Calculated properties

PBEsol predicts that tetragonal HfCoNiSi₂ (space group I4̄m2, No. 119) has a DOS within ~0.4 eV of EF of 0.670 states/eV per atom and an energy relative to the P4/nmm ordering of 24.97 meV/atom. r2SCAN gives hexagonal Ru₇B₃ (space group P6₃mc, No. 186) a DOS within ~0.4 eV of EF of 0.821 states/eV per atom.